DFT results

formula & method & result \\
\hline
gas-phase protolysis SiH(N(CH3)2)3 + N2H4 → SiH(N(CH3)2)2(NHNH2) + HN(CH3)2 & ωB97X-D3(BJ) & activation entropy at 298 K and 1 bar (from separated reactants, singlet path) -187.6 J/(mol K); zero-point contribution to the activation enthalpy (from separated reactants, singlet path) 0.9 kJ/mol \\
YCl3 + Si2Cl6 → Y(SiCl3)Cl2 + SiCl4 (silylation, gas phase) & ωB97X-D3(BJ) & activation entropy at 298 K and 1 bar (from separated reactants, singlet path) -187.1 J/(mol K); zero-point contribution to the activation enthalpy (from separated reactants, singlet path) 2.5 kJ/mol \\
the gas-phase abstraction InCl3 + GeH3 → InCl2 + GeH3Cl & ωB97X-D3(BJ) & activation entropy at 298 K and 1 bar (from separated reactants, doublet path) -136.8 J/(mol K); zero-point contribution to the activation enthalpy (from separated reactants, doublet path) 7.3 kJ/mol \\
gas-phase protolysis Ti(CH3)2Cp2 + CH3OH → Ti(CH3O)(CH3)2Cp + CpH & ωB97X-D3(BJ) & activation entropy at 298 K and 1 bar (from separated reactants, singlet path) -159.8 J/(mol K); zero-point contribution to the activation enthalpy (from separated reactants, singlet path) -13.0 kJ/mol \\
RuOF4 + SiHCl3 → RuO(SiCl3)F3 + HF (silylation, gas phase) & ωB97X-D3(BJ) & activation entropy at 298 K and 1 bar (from separated reactants, singlet path) -164.0 J/(mol K); zero-point contribution to the activation enthalpy (from separated reactants, singlet path) -5.8 kJ/mol \\
abstraction CrO2Cl2(g) + SiH3(g) → CrO2Cl(g) + SiH3Cl(g) & ωB97X-D3(BJ) & activation entropy at 298 K and 1 bar (from separated reactants, doublet path) -131.2 J/(mol K); zero-point contribution to the activation enthalpy (from separated reactants, doublet path) 1.6 kJ/mol \\
the gas-phase ligand exchange TaH2F3 + SiH4 → TaH3F2 + SiH3F & ωB97X-D3(BJ) & activation entropy at 298 K and 1 bar (from separated reactants, singlet path) -144.4 J/(mol K); zero-point contribution to the activation enthalpy (from separated reactants, singlet path) 9.2 kJ/mol \\
bimolecular gas-phase exchange reaction SiH3N(CH3)2 + In(CH3)3 → SiH2(CH3)(N(CH3)2) + InH(CH3)2 & ωB97X-D3(BJ) & activation entropy at 298 K and 1 bar (from separated reactants, singlet path) -204.5 J/(mol K); zero-point contribution to the activation enthalpy (from separated reactants, singlet path) 11.3 kJ/mol \\